Computed values

According to AM05, the P_Se defect in tetragonal BiSeO (space group I4/mmm, No. 139) (1 in every 10 substituted) (remark: doubtful: the moment doesn't fit the electron count, so bands are partly filled on this k-mesh) has a net magnetic moment of the simulation cell (spin only) of 0.640 μB and a maximum spin magnetic moment on a single atom of 0.082 μB.

According to r2SCAN+rVV10, the H_i^× defect in tetragonal Rb2MnF5 (space group P4/mmm, No. 123) (32-atom supercell) (remark: doubtful) has a net magnetic moment of the simulation cell (spin only) of 0.052 μB and a maximum spin magnetic moment on a single atom of 3.838 μB.

At the LAK level, the Hg_Al defect in orthorhombic LiAlSi2O6 (space group C222, No. 21) (1 in every 4 substituted) shows a net magnetic moment of the simulation cell (spin only) of 1 μB and a maximum spin magnetic moment on a single atom of 0.205 μB.

At the DFT (r2SCAN) level, Ga substituting for Nb in fergusonite LaNbO4 (space group C2/c) (1 in 4) shows a net magnetic moment of the simulation cell (spin only) of 2 μB and a maximum spin magnetic moment on a single atom of 0.698 μB.

At the GAM level, a neutral V-on-Sr antisite in SrAlVO5 (space group C2/c) (32-atom cell) shows a net magnetic moment of the simulation cell (spin only) of 2.998 μB and a maximum spin magnetic moment on a single atom of 2.605 μB.

At the DFT (LDA) level, the Pt_Ta defect in orthorhombic Ta2O5 (space group Pmmn, No. 59) (doped with 25% platinum) (remark: doubtful) shows a net magnetic moment of the simulation cell (spin only) of 0.260 μB and a maximum spin magnetic moment on a single atom of 0.105 μB.

According to r2SCAN+rVV10, the Cr_Ni defect in O1-NiO2 (space group P-3m1, No. 164) (1 in every 9 substituted) has a net magnetic moment of the simulation cell (spin only) of 2 μB and a maximum spin magnetic moment on a single atom of 1.739 μB.

At the optPBE-vdW level, C substituting for N (next to 2 Al, 1 Ga and 1 In) in InGaAl3N5 (space group Cm) (1 in 15) shows a net magnetic moment of the simulation cell (spin only) of 0.999 μB and a maximum spin magnetic moment on a single atom of 0.248 μB.

According to rVV10, the Li_i^× defect in trigonal Li2PdBr6 (space group P-31m, No. 162) (27-atom supercell) has a net magnetic moment of the simulation cell (spin only) of 1 μB and a maximum spin magnetic moment on a single atom of 0.151 μB.

According to DFT (r2SCAN), a neutral Al vacancy in CsAlCl4 (space group Pnma) (24-atom cell) has a net magnetic moment of the simulation cell (spin only) of 1 μB and a maximum spin magnetic moment on a single atom of 0.449 μB.

According to r2SCAN+D3(BJ), the v_S^× defect (site 3 of 4) in monoclinic Hf3VS8 (space group P2/m, No. 10) (24-atom supercell) (remark: doubtful) has a net magnetic moment of the simulation cell (spin only) of 1.432 μB.

According to r2SCAN+D4, the O_F defect (next to 1 Bi and 1 Zn) in monoclinic ZnBi2F8 (space group C2/m, No. 12) (1 in every 32 substituted) has a net magnetic moment of the simulation cell (spin only) of 1 μB and a maximum spin magnetic moment on a single atom of 0.861 μB.

According to DFT (PBEsol), the v_O^× defect (site 4 of 5) in monoclinic V2O5 (space group Cc, No. 9) (28-atom supercell) has a net magnetic moment of the simulation cell (spin only) of 2 μB and a maximum spin magnetic moment on a single atom of 0.391 μB.

According to WC, the Mn_Sn defect in chalcopyrite-type ZnSnSb2 (doped with 25% manganese) (remark: doubtful: the moment doesn't fit the electron count, so bands are partly filled on this k-mesh) has a net magnetic moment of the simulation cell (spin only) of 3.625 μB and a maximum spin magnetic moment on a single atom of 3.755 μB.

According to DFT (PBEsol), the Sb_Si defect in tetragonal Cu2MnSiSe4 (space group I-42m, No. 121) (1 in every 4 substituted) has a net magnetic moment of the simulation cell (spin only) of 19 μB and a maximum spin magnetic moment on a single atom of 4.137 μB.

At the hybrid DFT (HSE06) level, the Pb_Se^× defect (next to 6 Sn) in trigonal Pb3Sn3S4Se2 (space group P3m1, No. 156) (36-atom supercell) (remark: doubtful) shows a net magnetic moment of the simulation cell (spin only) of 0.000 μB.